Crystal & Symmetry & Case & Functional & Result \\
\hline
monoclinic strontium zinc tungstate & - & uniaxial strain ε = -1.5% along [010] & PET-MAD-S 1.6 (machine-learned potential) & energy relative to the unstrained cell 1.606 meV/atom; uniaxial stress, positive in tension -2.746 GPa \\
GeTe & - & sheet, +0.5% biaxial strain in its plane & r²SCAN & energy relative to the unstrained cell 0.291 meV/atom; mean in-plane stress, positive in tension 0.226 N/m \\
TiSiN2O & P21 & +4.5% biaxial strain in (001), no Poisson relaxation & PET-OMat-S (machine-learned potential) & energy relative to the unstrained cell 44.97 meV/atom; mean in-plane stress, positive in tension 11.15 GPa \\
HgZnS2 & P3m1 & -1.6% uniaxial strain along [0001] & PW91 & energy relative to the unstrained cell 1.573 meV/atom; uniaxial stress, positive in tension -1.332 GPa \\
cubic GaMo4Se8 & - & +1% biaxial strain in (111), no Poisson relaxation & PET-OMat-S (machine-learned potential) & energy relative to the unstrained cell 2.235 meV/atom; mean in-plane stress, positive in tension 1.645 GPa \\
xenotime yttrium orthophosphate & - & [100]–[001] shear strain: +2.25% & PET-MAD-S 1.6 (machine-learned potential) & energy relative to the unstrained cell 1.450 meV/atom; shear stress 1.730 GPa \\
ordered Cd0.2Zn0.8O & Cm & (001) biaxial strain, ε = -0.8% & GGA-PBEsol & energy relative to the unstrained cell 0.656 meV/atom; mean in-plane stress, positive in tension -0.958 GPa \\
α-Si3N4 & P31c & -0.75% biaxial strain in the (0001) plane & GGA-PBE & energy relative to the unstrained cell 1.862 meV/atom; mean in-plane stress, positive in tension -3.584 GPa \\